{"compound": "BiSnLi2", "space_group": "P4/mmm", "system": "pair: Bi Sn", "method": "PET-MAD, in a cluster expansion on structures that the potential relaxed and DFT didn't", "remark": "not scaled to DFT", "degree of antisite disorder at T = 1000 K from an ML-potential cluster expansion rescaled to DFT [%]": 50, "ordering energy from an MLIP-based cluster expansion, scaled to DFT [meV/atom]": -4}